We ran GW (G0W0 from HSE06) on wurtsalt ZrZnN₂ (#156) and found that its computed largest energy gap near the Fermi level is 3.211 eV and its computed energy separation between the highest filled and lowest empty states is 3.211 eV.
When Pd₃K₂Te₄ (#69) is calculated with HISS, the computed bandgap energy is 0.89 eV.
When the (001) face of Sn₂GeSi (#11) (20.9 Å film with H-terminated surfaces) is calculated with HSE12s, the conduction band minimum below the vacuum level is 3.86 eV.
We ran DFT-HSE06 on a Lu-for-Sr substitution (LuSr) in antiperovskite SnSr₃O (1 in every 24 substituted) (remark: doubtful) and found that its substitutional energy is 0.62 eV.
When the (001) face of RuSeTe (#198) (12.3 Å thin film) is calculated with rVV10, the ionization potential (IP) is 5.00 eV.
When the (100) face of MgBa₂S₂I₂ (#139) (5.0 Å thin film) is calculated with DFT-HSE06, the computed min. direct gap is 3.902 eV.
We ran DFT-HSE06 on the (110) face of Ga₂Si₂O₇ (#12) (4.8 Å thin film) and found that its mean nearest-neighbor separation is 1.679 angstrom, its distance between the top and bottom atomic planes of the slab is 3.953 angstrom and its shortest interatomic distance d_min is 1.613 angstrom.
We ran optB88-vdW on Bi₂PbS₄ (#166) and found that its computed largest energy gap near the Fermi level is 0.859 eV and its computed energy separation between the highest filled and lowest empty states is 0.859 eV.
We ran DFT-r2SCAN on the (101) face of ZnTi (#123) (13.5 Å thin film) and found that its surface formation energy is 1.94 J m-2.
We ran DFT-PBEsol on Ti3Ru (P4/mmm) and found that its cell volume per atom is 15.3 Å3/atom.
We ran DFT-r2SCAN on Bi₂RhTi₄ (#15) and found that its a-axis length is 11.72 angstrom, its cell parameter along the b axis is 10.58 angstrom and its lattice parameter c is 5.049 angstrom.
When a substitutional Mg dopant (Mg_{V}) in body-centered cubic vanadium (1 in every 32 substituted) is calculated with DFT-PBEsol, the substitutional energy is 1.48 eV.